DFT results

Ni2SiO4 (space group Fd-3m) / r2SCAN+U / mean free path at which the normalized cumulative κ_ph reaches 0.5 at 300 K in r²SCAN+U BTE calculations: 124.0 nm / relative weight of four-phonon processes in the scattering of heat-conducting phonons at 300 K (r2SCAN+U Boltzmann transport): 3.0 % / relative increase in r²SCAN+U κ_ph at T = 300 K with isotope scattering switched off: 2.66 %
AuCrO4 (space group P-1) / r2SCAN+U / mean free path at which the normalized cumulative κ_ph reaches 0.5 at 300 K in r²SCAN+U BTE calculations: 62.1 nm / relative weight of four-phonon processes in the scattering of heat-conducting phonons at 300 K (r2SCAN+U Boltzmann transport): 4.2 %
TiV2O4 (space group Fd-3m, No. 227) / r2SCAN+U / mean free path at which the normalized cumulative κ_ph reaches 0.5 at 300 K in r²SCAN+U BTE calculations: 89.9 nm / relative weight of four-phonon processes in the scattering of heat-conducting phonons at 300 K (r2SCAN+U Boltzmann transport): 6.9 %
Y2CuGe4O12 (space group P-1, No. 2) / r2SCAN+U / mean free path at which the normalized cumulative κ_ph reaches 0.5 at 300 K in r²SCAN+U BTE calculations: 21.8 nm / relative weight of four-phonon processes in the scattering of heat-conducting phonons at 300 K (r2SCAN+U Boltzmann transport): 15.9 %
Ca30FeVO32 (space group P4/mmm) / r2SCAN+U / mean free path at which the normalized cumulative κ_ph reaches 0.5 at 300 K in r²SCAN+U BTE calculations: 332.0 nm / relative weight of four-phonon processes in the scattering of heat-conducting phonons at 300 K (r2SCAN+U Boltzmann transport): 5.8 %
NiAs2O4 (space group P42/mbc) / r2SCAN+U / mean free path at which the normalized cumulative κ_ph reaches 0.5 at 300 K in r²SCAN+U BTE calculations: 53.8 nm / relative weight of four-phonon processes in the scattering of heat-conducting phonons at 300 K (r2SCAN+U Boltzmann transport): 12.0 %
CeNiTeO6 (space group P4_2nm, No. 102) / r2SCAN+U / mean free path at which the normalized cumulative κ_ph reaches 0.5 at 300 K in r²SCAN+U BTE calculations: 12.2 nm / relative weight of four-phonon processes in the scattering of heat-conducting phonons at 300 K (r2SCAN+U Boltzmann transport): 5.4 %
double perovskite Ba2MnMoO6 (space group Fm-3m, No. 225) / r2SCAN+U / mean free path at which the normalized cumulative κ_ph reaches 0.5 at 300 K in r²SCAN+U BTE calculations: 9.1 nm / relative weight of four-phonon processes in the scattering of heat-conducting phonons at 300 K (r2SCAN+U Boltzmann transport): 13.6 %
beta-Cu2V2O7 / r2SCAN+U / mean free path at which the normalized cumulative κ_ph reaches 0.5 at 300 K in r²SCAN+U BTE calculations: 3.4 nm / relative weight of four-phonon processes in the scattering of heat-conducting phonons at 300 K (r2SCAN+U Boltzmann transport): 35.0 %
Cu3Mo2O8(OH)2 (space group P-1, No. 2) / r2SCAN+U / mean free path at which the normalized cumulative κ_ph reaches 0.5 at 300 K in r²SCAN+U BTE calculations: 12.7 nm / relative weight of four-phonon processes in the scattering of heat-conducting phonons at 300 K (r2SCAN+U Boltzmann transport): 22.7 %
MoP2O7 (space group C2) / r2SCAN+U / mean free path at which the normalized cumulative κ_ph reaches 0.5 at 300 K in r²SCAN+U BTE calculations: 44.9 nm / relative weight of four-phonon processes in the scattering of heat-conducting phonons at 300 K (r2SCAN+U Boltzmann transport): 9.5 %
ZnNi4O5 (space group C2/m, No. 12) / r2SCAN+U / mean free path at which the normalized cumulative κ_ph reaches 0.5 at 300 K in r²SCAN+U BTE calculations: 118.3 nm / relative weight of four-phonon processes in the scattering of heat-conducting phonons at 300 K (r2SCAN+U Boltzmann transport): 8.2 %
Cu11Mn13O32 (space group C2/m, No. 12) / r2SCAN+U / mean free path at which the normalized cumulative κ_ph reaches 0.5 at 300 K in r²SCAN+U BTE calculations: 35.8 nm / relative weight of four-phonon processes in the scattering of heat-conducting phonons at 300 K (r2SCAN+U Boltzmann transport): 6.0 %
Li2NiMnTi2O8 (space group C2/m) / r2SCAN+U / mean free path at which the normalized cumulative κ_ph reaches 0.5 at 300 K in r²SCAN+U BTE calculations: 24.5 nm / relative weight of four-phonon processes in the scattering of heat-conducting phonons at 300 K (r2SCAN+U Boltzmann transport): 13.0 % / κ_L/κ_L,bulk for 50 nm grains at 300 K (r2SCAN+U): 62.7 %
Cr2F5 (space group C2/c) / r2SCAN+U / mean free path at which the normalized cumulative κ_ph reaches 0.5 at 300 K in r²SCAN+U BTE calculations: 5.0 nm / relative weight of four-phonon processes in the scattering of heat-conducting phonons at 300 K (r2SCAN+U Boltzmann transport): 19.1 %
kagome-staircase Mn3V2O8 / r2SCAN+U / mean free path at which the normalized cumulative κ_ph reaches 0.5 at 300 K in r²SCAN+U BTE calculations: 37.1 nm / relative weight of four-phonon processes in the scattering of heat-conducting phonons at 300 K (r2SCAN+U Boltzmann transport): 6.0 %